Simulation summary

r2SCAN meta-GGA run on V7Ge in Pm-3, (111) surface, ending in half a plane of V over 3 V finished: γ_surf = 2.71 J m⁻²